OH(ads) on Rh(111) precovered with cyclopentadienyl (Cp) groups at 1.9 per nm², surface cell area 1.57 nm²
functional: r2SCAN+rVV10//rev-vdW-DF2
remark: the same calculation in rev-vdW-DF2 missed its lab check on clean surfaces; the slab's lower magnetic state isn't used
formation energy referenced to gas-phase H2O and H2: -0.14 eV

Ir(111) + 1/4 ML O (fcc hollows, 2×2), band of the bend of CH bonded to two C, Ir and Pt (mixed with the rock of CH2 bonded to C and Ir; the 4th highest in wavenumber of 4 such; 2 modes per cell) at the reacting site after the step Pt(MeCp)Me3 → C9H15Pt* + H* (Pt(MeCp)Me3 dissociates at a C-H bond of the ring's methyl), cell area 1.0 nm²
functional: r2SCAN+rVV10
remark: such values missed their lab check in r2SCAN+rVV10; the product may have lower forms
ω_harm (lowest mode of the band): 771 cm-1
max. harmonic freq. in the band: 795 cm-1

gaseous SiMe3(NC4H8), name: trimethyl(pyrrolidino)silane
functional: binary-encounter-Bethe (BEB) theory on G0W0 levels//ωB97X-D3(BJ)
remark: not checked against measurements
Maxwell-averaged electron ionisation rate coefficient ⟨σv⟩ at Te = 2 eV: 6.7e-16 m³/s
Maxwell-averaged electron ionisation rate coefficient ⟨σv⟩ at Te = 3 eV: 5.4e-15 m³/s
Maxwell-averaged electron ionisation rate coefficient ⟨σv⟩ at Te = 5 eV: 3.5e-14 m³/s
Maxwell-averaged electron ionisation rate coefficient ⟨σv⟩ at Te = 10 eV: 1.9e-13 m³/s

zirconium nitride in Fm-3m, phosphorus trapped by the nitrogen vacancy
functional: r2SCAN+rVV10 on rescaled r2SCAN geometries
remark: not checked against measurements
log₁₀ cv for 50% P trapping at 100 °C (cv in vacancies per host atom): -78.7
log₁₀ cv for 50% P trapping at 400 °C (cv in vacancies per host atom): -43.4
log₁₀ cv for 50% P trapping at 800 °C (cv in vacancies per host atom): -27.0

alpha-alumina in R-3c, pair made of C incorporated on the O sublattice and Zr incorporated on the Al sublattice (C_O–Zr_Al), charge -1, atom: Zr with 1 C at 1.96 Å and 5 O at 2.00 to 2.23 Å, part of the defect
functional: PBEsol ΔSCF on r2SCAN geometries
remark: such values missed their lab check, which had only other elements
Zr 3d core-level binding energy shift relative to substitutional Zr on the Al site in charge state +1: -3.12 eV

reaction TiCl4* → TiCl3* + Cl* on Al-terminated γ-TiAl(110) precovered with 8.8 Cl per nm², surface cell area 1.37 nm²
functional: harmonic transition-state theory on rev-vdW-DF2
remark: this method missed its lab check on clean surfaces' barriers; the layer has a lower arrangement that the search missed; the surface itself rearranges; the layer rearranges into a higher form than its reference, and a lower one may exist; the search may have missed a lower arrangement of the layer; may include a further rebuilding of the surface; the layer is metastable; only an estimate, as no saddle converged; may be too fast, as any rise to the separated fragments isn't counted
log10(sr) at 300 °C, with sr the reactive sticking coefficient without blocking by the layer: -22.3

gallium nitride, pair made of F incorporated on the N sublattice and Sn incorporated on the Ga sublattice (F_N–Sn_Ga), most stable geometry for each charge state
functional: DFT-HSE06
remark: not checked against measurements
variation in defect formation energy with Fermi level at the top of the valence band, charge state +1, isotropic volume change of -1.5%: 207 meV
variation in defect formation energy with Fermi level at the top of the valence band, charge state +1, isotropic volume change of +1.5%: -205 meV
ΔE_form (-2% biaxial strain, (001) plane, q = +1, EF at VBM): 438 meV
ΔE_form (+2% biaxial strain, (001) plane, q = +1, EF at VBM): -398 meV
strain-induced shift in formation energy for the lowest-energy defect orientation, uniaxial stress along [100], -1% strain, q = +1, EF = E_VBM: 99 meV
strain-induced shift in formation energy for the lowest-energy defect orientation, uniaxial stress along [100], +1% strain, q = +1, EF = E_VBM: -66 meV

palladium silicide in P-62m, B interstitial defect (B_i), secondary low-lying site, B bonded to 6 Pd and 2 Si, Si sublattice distorted off its ideal sites, 1.06 Å from the nearest unrelaxed Si site
functional: PBEsol on rescaled r2SCAN geometries
remark: not checked against measurements
energy relative to the most stable r2SCAN site (B with 2 Si and 3 Pd neighbors) excluding zero-point energy: 0.07 eV

hafnium oxide in Pca21, pair made of N incorporated on the O sublattice and a missing O atom (N_O–V_O), q = +3, 3-coordinate O site, point group C1
functional: PBEsol at r2SCAN's lattice
N–O bond length at the defect: 1.503 Å

monoclinic zirconia in P21/c, pair made of Ge incorporated on the Zr sublattice and N incorporated on the O sublattice (Ge_Zr–N_O), q = +4, 3-coordinate O site, point group C1
functional: DFT-r2SCAN
smallest bond length r(N–O) at the defect centre: 1.293 Å
total magnetic moment (spin contribution): 1 μB

gas-phase conversion of In(CH3O)2F to In(CH3O)3 via protonolysis by CH3OH with release of HF
functional: collision-limit rate theory on PW6B95-D3(BJ)//ωB97X-D3(BJ)
remark: the same calculation in ωB97M-V missed its lab check on rates; no saddle was found, and the real rate may be far lower
base-10 logarithm of an upper limit to the limiting high-pressure rate constant k∞ in cm³ molecule⁻¹ s⁻¹ at 100 °C: -15.9
base-10 logarithm of an upper limit to the limiting high-pressure rate constant k∞ in cm³ molecule⁻¹ s⁻¹ at 200 °C: -14.7
base-10 logarithm of an upper limit to the limiting high-pressure rate constant k∞ in cm³ molecule⁻¹ s⁻¹ at 300 °C: -14.0
base-10 logarithm of an upper limit to the limiting high-pressure rate constant k∞ in cm³ molecule⁻¹ s⁻¹ at 400 °C: -13.5

adsorbed MoOCl4 on clean CoSi2(111) with a Si–Co–Si triple layer as the outermost layer, not dissociated, surface concentration 0.91E14 cm-2
functional: r2SCAN+rVV10
remark: partly dissociated, with a bond stretched by over 18%; at best metastable, as a reacted form is lower in r2SCAN+rVV10
shortest Mo-Co bond length between adsorbate and surface: 2.82 Å
shortest Mo-Si bond length between adsorbate and surface: 2.61 Å
shortest Cl-Co bond length between adsorbate and surface: 2.36 Å
shortest Cl-Si bond length between adsorbate and surface: 2.23 Å
shortest O-Si bond length between adsorbate and surface: 1.66 Å
largest-magnitude change in Mo-Cl bond length on adsorption (signed): 0.554 Å

non-crystalline In–Ga–Zn oxide with [In]:[Ga]:[Zn] = 1:1:4, Zn atom (bonded to 3 O and 1 H; to 4 O without the defect; 1.67 Å from the defect) at an O vacancy with one H 3.4 Å away (charge -1; as H on metal; the missing O was bonded to 1 Ga and 2 Zn; the metals nearest to the vacant site are Zn at 1.6 Å, Zn at 1.7 Å, Zn at 2.1 Å, Zn at 2.2 Å and Zn at 3.3 Å)
functional: HSE06 on r2SCAN geometries
remark: such values missed their lab check; a learned potential made the glass; it may ionize in a larger cell; metals trap two of the electrons, and in HSE06 such forms are almost never as stable as charge +1; includes a lasting rearrangement of the glass
⁶⁷Zn C_Q: 42.1 MHz

A-lanthanum oxide, pair made of F incorporated on the O sublattice and Si incorporated on the La sublattice (F_O–Si_La), charge 0, on the O site with 4 La at 2.37 to 2.45 Å, atom: Si with 3 O at 1.72 to 1.82 Å, part of the defect
functional: r2SCAN ΔSCF
remark: such values missed their lab check; the frozen core may make Si's shifts 10 to 20% too large
Si 2p core-level binding energy shift relative to substitutional Si on the La site in charge state +1: -1.60 eV
Si 2p initial-state CLS vs. Si_La (q = +1): -1.01 eV
final-state component of the Si 2p CLS (vs. Si_La with q = +1): -0.59 eV

zircon-type ZrSiO4, Ge incorporated on the Zr sublattice (Ge_Zr)
functional: DFT-r2SCAN
Ge–O nearest-neighbour bond length for charge +2: 1.87 Å
Δr(Ge) from the lattice site, q = +2: 0.47 Å
Ge–O nearest-neighbour bond length for charge +1: 1.90 Å
Δr(Ge) from the lattice site, q = +1: 0.26 Å
Ge–O nearest-neighbour bond length for charge 0: 1.94 Å
Δr(Ge) from the lattice site, q = 0: 0.26 Å

Fe_Zr in free-standing monolayer 1T-ZrSe2
functional: rev-vdW-DF2
remark: a shallow level, mostly set by the cell's size; depends on the cell's size; such values missed their lab check
(-1/0) defect level above the top of the valence band: 0.15 eV
(-1/0) defect level below the bottom of the conduction band: 0.30 eV
charge-state transition energy E(0/-1) on the absolute vacuum scale: -5.61 eV

Al7BN8 in Cm, Ti interstitial defect (Ti_i), atomically ordered alloy
functional: DFT-r2SCAN
QTAIM charge of the Ti atom with the defect in the +4 charge state: 2.00 e
QTAIM charge of the Ti atom with the defect in the 0 charge state: 1.65 e
QTAIM charge of the Ti atom with the defect in the -1 charge state: 1.65 e
QTAIM charge of the Ti atom with the defect in the -2 charge state: 1.65 e

Si2H6(ads) → SiH3SiH2(ads) + H(ads) on MoSi2(112) (tetragonal, Si termination, I precoverage 5.6 nm⁻²), surface cell area 1.24 nm²
functional: r2SCAN+rVV10//rev-vdW-DF2
remark: the same calculation in rev-vdW-DF2 missed its lab check on clean surfaces' barriers; the surface itself rearranges; the layer rearranges into a higher form than its reference, and a lower one may exist; the barrier may be far too high, as the path may not begin at the reactant's lowest pose; the search may have missed a lower arrangement of the layer
Ea of the reverse step, with the products adsorbed apart as the reference: 1.01 eV

clean 4H-SiC (11-20), surface C atom (bonded to 3 Si, and to C of the adsorbate; level with the adsorbate-free surface's top heavy atom) beside reacted acetic acid (split into C2H3O2 (on C and Si) and H (on C)), adsorption density 0.93 nm⁻²
functional: HSE06 ΔSCF on r2SCAN+rVV10 geometries
remark: other products may be lower
C 1s binding energy (referenced to the vacuum level of the adsorbate-free surface, calibrated to one measured line): 289.17 eV
C 1s BE shift from the substrate signal: 1.28 eV

Pd in place of one Nb atom 1.2 Å below the Si-terminated NbSi2(10-12) surface
functional: rev-vdW-DF2
perpendicular height of palladium measured from the outermost atoms of the clean surface: -1.41 Å
Δr(Pd) relative to the lattice site: 0.26 Å
shortest Pd–Si distance: 2.48 Å
shortest Pd–Nb distance: 3.03 Å
AIM atomic charge q_Pd: -0.68 e
maximal displacement magnitude among host atoms: 0.50 Å

wurtzite AlN with Li on 8.33% of the cation sites and P on 8.33% of the cation sites, stress-free, one quasi-random Al40Li4P4N48 cell, lowest unconstrained path found for polarization reversal in 48 formula units
functional: HSE06 on r2SCAN+rVV10 geometries
remark: not checked against measurements
energy barrier for polarization reversal: 61.6 meV per formula unit

iron monoaluminide in Pm-3m, tensile axis ∥ [110], all other σij = 0
functional: DFT-PBEsol
σ_true at 1% tensile strain: 3.00 GPa
σ_true at 2.5% tensile strain: 7.28 GPa
σ_true at 5% tensile strain: 13.8 GPa

silicon, pair made of Au on a lattice site and Sb on a lattice site (Au_Si–Sb_Si), charge 0, spin 1, about C3v symmetry, nucleus: Si with 3 Si at 2.31 to 2.35 Å and 1 Au at 2.39 Å, 2.39 Å from the atom with the most spin, mean of 3 alike
functional: DFT-HSE06
remark: the ground state is unsure
spin density integrated over the atom's Voronoi cell: 0.260 electrons
PAW-sphere s spin population of the atom: 0.012 electrons
Np↑ − Np↓ in the atom's PAW sphere: 0.095 electrons
integrated d spin density inside the atomic PAW sphere: 0.004 electrons

2H-MoS2 in P63/mmc, interstitial H, net spin 1 μB at charge 0 and 0 μB at charge -1
functional: DD-r2SCAN
remark: such values missed their lab check
energy released on relaxing charge state 0 from the equilibrium geometry of charge state -1 to its own: 0.09 eV
Huang–Rhys factor for lattice relaxation after the charge-state change -1 → 0, evaluated in charge state 0: 4.0
effective harmonic phonon energy of the q = 0 potential energy curve in the 0/-1 configuration coordinate diagram: 22 meV
energy released on relaxing charge state -1 from the equilibrium geometry of charge state 0 to its own: 0.11 eV
Huang–Rhys factor for lattice relaxation after the charge-state change 0 → -1, evaluated in charge state -1: 4.1
effective harmonic phonon energy of the q = -1 potential energy curve in the 0/-1 configuration coordinate diagram: 27 meV